At the r2SCAN+rVV10 level, Na5AtBr4 (C2/m, #12) shows an electrons per atom (filled shells, At 6p) of 5.7, a band centre from the valence band top (filled shells, At 6p) of -1.10 eV, an electrons per atom (filled shells, Br 4p) of 5.7 and a band centre from the valence band top (filled shells, Br 4p) of -2.20 eV. At the r²SCAN level, ordered Cs2Mg0.5Cd0.5Pb (C2/m, #12) shows a volume of 48.4 Å³/atom. At the r²SCAN level, Cs3PO4 (cesium orthophosphate) (Pnma, #62) shows a hole mass (along b) of 4.1 m_e, a hole mass (along c) of 12 m_e and a hole mass (along a) of 14 m_e. At the r²SCAN level, Pd3In2Ga2 intermetallic (Immm, #71) shows a field gradient Vzz (In) of 10.4 ×10²¹ V/m², a field gradient's asymmetry (In) of 0.07, a quadrupole coupling size (In) of 194 MHz, a highest NQR line (In) of 32.3 MHz, a field gradient Vzz (Ga) of 7.99 ×10²¹ V/m² and a field gradient's asymmetry (Ga) of 0.84. According to r²SCAN, BaNi2As4 (barium nickel arsenide) (Immm, #71) has an electrons per atom (filled shells, Ba 5p) of 6.0, a band centre from the Fermi level (filled shells, Ba 5p) of -14.10 eV, an electrons per atom (filled shells, Ni 3d) of 8.9, a band centre from the Fermi level (filled shells, Ni 3d) of -2.27 eV, an electrons per atom (filled shells, As 4s) of 1.7 and a band centre from the Fermi level (filled shells, As 4s) of -11.64 eV. According to r²SCAN, SrYPt2Ga2 intermetallic (P-3m1, #164) has an electrons per atom (filled shells, Y 4d) of 2.1, a band centre from the Fermi level (filled shells, Y 4d) of -3.06 eV, an electrons per atom (filled shells, Pt 5d) of 9.1, a band centre from the Fermi level (filled shells, Pt 5d) of -3.37 eV, an electrons per atom (filled shells, Ga 4s) of 1.3 and a band centre from the Fermi level (filled shells, Ga 4s) of -6.54 eV. At the r²SCAN level, Y2ZnSi3 (yttrium zinc silicide) (Imm2, #44) shows a unscreened plasma energy of free electrons of 2.87 eV, a least unscreened plasma energy over polarisations of 2.56 eV, a lowest plasmon of 15.52 eV, a sunlight absorbed by an opaque piece of 43 %, a daylight through a 10 nm film of 24 % and a width of hyperbolic range of 0.00 eV. According to r²SCAN, Zr2Ru5SnSi2 (zirconium ruthenium tin silicide) (P4/mbm, #127) has a resistivity times mean free path along worst axis of 179 ×10⁻¹⁶ Ω m². According to r2SCAN+rVV10 shifted to the HSE06 gap, FeTe (ferrous telluride) (Cmme, #67) has a refractive index at long wavelengths of 3.41, an electronic permittivity of 11.6, a refractive index at 589 nm of 4.60, a birefringence at long wavelengths of 0.642, a birefringence at 589 nm of 1.905 and an onset of direct absorption at 1 per μm of 1.18 eV. According to r2SCAN+rVV10 shifted to the HSE06 gap, LaHICl (P63mc, #186) has a refractive index at long wavelengths of 2.09, an electronic permittivity of 4.35, a refractive index at 589 nm of 2.15, a birefringence at long wavelengths of 0.070, a birefringence at 589 nm of 0.082 and a Abbe number of 22. At the r2SCAN+rVV10 level, C11H11N3O6S (Cc, #9) shows an electron density of states mass of 12 m_e, an effective density of conduction states at 300 K of 1e+21 per cm³, a distance to the next conduction band of 0.00 eV, a hole density of states mass of 20 m_e, an effective density of valence states at 300 K of 2.3e+21 per cm³ and a distance to the next valence band of 0.00 eV. At the r2SCAN+rVV10 shifted to the HSE06 gap level, C16H12FIO2S (P-1, #2) shows an onset of direct absorption at 1 per μm of 4.23 eV, a theoretical onset above band gap of 0.00 eV, an onset of direct absorption at 10 per μm of 4.39 eV, a direct absorption at 589 nm of 0.00 per μm and an efficiency of an ideal solar cell 0.5 μm thick by direct absorption of 0.0 %.